Calculated properties

r2SCAN+rVV10 run on stannite ZnCu2SiS4 finished: density = 4.09 g/cm³, energy above competing phases = -15 meV/atom, cohesive energy = 4.05 eV/atom; vs lab value: ZnCu2SiS4 (orthorhombic wurtz-stannite, Pmn21): density = 3.97 g/cm³ (calculated from X-ray cell)
r²SCAN run on GaCd2CuS4 (space group Cm, monoclinic) finished: shear modulus = 23 GPa, Young's modulus = 61 GPa
HSE run on ThBa2O4 (space group Pbam, orthorhombic) finished: calculated band gap = 4.55 eV
r²SCAN run on hexagonal BaF2(11-24) surface finished: ionization energy = 6.04 eV